r²SCAN-D4//ωB97X-D3(BJ) gives the gas-phase dissociative electron attachment e⁻ + ZnEt(SMe) → Zn(SMe) + C2H5⁻ (remark: not checked against measurements) a reaction threshold energy from thermochemistry at 0 K of 3.04 eV. PBE0-D3(BJ)//ωB97X-D3(BJ) predicts that the gas-phase dissociative ionization e⁻ + TiCl3I → TiCl2I + Cl⁺ + 2 e⁻ (remark: not checked against measurements) has a reaction threshold energy from thermochemistry at 0 K of 16.78 eV. B2GP-PLYP-D3(BJ)//ωB97X-D3(BJ) gives the gas-phase dissociative ionization e⁻ + LaCl3(OMe2) → LaCl2(OMe2)⁺ + Cl + 2 e⁻ (remark: not checked against measurements) a reaction threshold energy from thermochemistry at 0 K of 10.63 eV. ωB97M-V//ωB97X-D3(BJ) gives the gas-phase dissociative ionization e⁻ + SnFBr → SnBr⁺ + F + 2 e⁻ (remark: not checked against measurements) a reaction threshold energy from thermochemistry at 0 K of 12.12 eV. ωB97M-V//ωB97X-D3(BJ) gives the gas-phase dissociative ionization e⁻ + SiMe3(iBu) → SiMe2(iBu) + CH3⁺ + 2 e⁻ (remark: not checked against measurements) a reaction threshold energy from thermochemistry at 0 K of 13.73 eV. B2GP-PLYP-D3(BJ)//ωB97X-D3(BJ) gives electron-impact cracking of BH2(CF3) gas to BH(CF3)⁺ + H + 2e⁻ (remark: not checked against measurements) a reaction threshold energy from thermochemistry at 0 K of 13.37 eV. B2GP-PLYP-D3(BJ)//ωB97X-D3(BJ) predicts that the gas-phase DEA reaction NbH5 + e⁻ → NbH4 + H⁻ (remark: not checked against measurements) has a reaction threshold energy from thermochemistry at 0 K of 1.79 eV. ωB97M-V//ωB97X-D3(BJ) predicts that the gas-phase dissociative ionization e⁻ + AlMe2(OtBu) → AlMe2 + OtBu⁺ (rearranged) + 2 e⁻ (remark: not checked against measurements) has a reaction threshold energy from thermochemistry at 0 K of 10.98 eV.